Calculated properties

* an As vacancy near the interface of Al2O3 on cation-terminated In0.5Ga0.5As(001), 4.9 Å into the In0.5Ga0.5As from interface 1, the upper cation-terminated (001) face of In0.5Ga0.5As against Al2O3: TASK (remark: one site in one model; a metastable level in HSE06; includes a wider rearrangement of the stack; the same calculation in HSE06 missed its lab check) transition level above valence band of In0.5Ga0.5As (+1/0) 0.68 eV, transition level above valence band of In0.5Ga0.5As (0/-1) 0.45 eV